Computed values

We ran r2SCAN meta-GGA on Ta2NbAl2 [P4/mbm] and found that its absolute value of the nuclear quadrupole coupling constant of niobium is 8.09 MHz, its frequency of the uppermost Nb NQR line is 1.35 MHz, its aluminum electric field gradient (V_zz) is 1.06 ×10²¹ V/m², its EFG asymmetry parameter η at the Al site is 0.56, its absolute value of the nuclear quadrupole coupling constant of aluminum is 3.75 MHz and its frequency of the uppermost Al NQR line is 1.07 MHz. When monoclinic VCaF5 [P2_1/c] is calculated with r²SCAN+U, the absolute value of the nuclear quadrupole coupling constant of vanadium is 9.48 MHz and the frequency of the uppermost V NQR line is 2.03 MHz. We ran r2SCAN meta-GGA on Sc3TiTa3N8 [R-3m] and found that its absolute value of the nuclear quadrupole coupling constant of titanium is 6.44 MHz, its frequency of the uppermost Ti NQR line is 1.38 MHz, its tantalum electric field gradient (V_zz) is 5.72 ×10²¹ V/m², its EFG asymmetry parameter η at the Ta site is 0.40, its absolute value of the nuclear quadrupole coupling constant of tantalum is 439 MHz and its frequency of the uppermost Ta NQR line is 92.5 MHz. When tetragonal Sn2PdIrSc2Li2 [P-4m2] is calculated with r2SCAN meta-GGA, the absolute value of the nuclear quadrupole coupling constant of palladium is 9.37 MHz, the frequency of the uppermost Pd NQR line is 2.81 MHz, the tin electric field gradient (V_zz) is 0.98 ×10²¹ V/m² and the EFG asymmetry parameter η at the Sn site is 0.83. We ran r²SCAN+rVV10 on orthorhombic Bi3Eu2SrNa3 [Amm2] and found that its absolute value of the nuclear quadrupole coupling constant of europium is 202 MHz and its frequency of the uppermost Eu NQR line is 60.6 MHz. We ran r2SCAN meta-GGA on LaNiN3 [C2/m] and found that its absolute value of the nuclear quadrupole coupling constant of nickel is 42.0 MHz and its frequency of the uppermost Ni NQR line is 22.3 MHz. We ran r2SCAN meta-GGA on rhombohedral CuBa2O2Cl [R-3m] and found that its absolute value of the nuclear quadrupole coupling constant of copper is 55.4 MHz, its frequency of the uppermost Cu NQR line is 27.7 MHz, its oxygen electric field gradient (V_zz) is 5.87 ×10²¹ V/m², its EFG asymmetry parameter η at the O site is 0.00, its absolute value of the nuclear quadrupole coupling constant of oxygen is 3.63 MHz and its frequency of the uppermost O NQR line is 1.09 MHz. We ran r2SCAN meta-GGA on orthorhombic CrVNb [Imma] and found that its absolute value of the nuclear quadrupole coupling constant of vanadium is 0.583 MHz, its frequency of the uppermost V NQR line is 0.112 MHz, its chromium electric field gradient (V_zz) is -0.45 ×10²¹ V/m², its EFG asymmetry parameter η at the Cr site is 0.99, its absolute value of the nuclear quadrupole coupling constant of chromium is 1.63 MHz and its frequency of the uppermost Cr NQR line is 0.937 MHz. We ran r2SCAN meta-GGA on Nb2VPd [P4/mmm] and found that its absolute value of the nuclear quadrupole coupling constant of vanadium is 4.80 MHz, its frequency of the uppermost V NQR line is 1.03 MHz, its palladium electric field gradient (V_zz) is -8.75 ×10²¹ V/m², its EFG asymmetry parameter η at the Pd site is 0.00, its absolute value of the nuclear quadrupole coupling constant of palladium is 140 MHz and its frequency of the uppermost Pd NQR line is 41.9 MHz. We ran r2SCAN meta-GGA on Zr4NiAu [P4/mcc] and found that its absolute value of the nuclear quadrupole coupling constant of nickel is 8.52 MHz and its frequency of the uppermost Ni NQR line is 4.26 MHz. We ran r2SCAN meta-GGA on rhombohedral Ga2Cu15Ca2 [R-3m] and found that its absolute value of the nuclear quadrupole coupling constant of gallium is 9.33 MHz and its frequency of the uppermost Ga NQR line is 4.67 MHz. When orthorhombic Ga3Ru2Ba [Cmcm] is calculated with r2SCAN meta-GGA, the absolute value of the nuclear quadrupole coupling constant of ruthenium is 105 MHz and the frequency of the uppermost Ru NQR line is 30.7 MHz.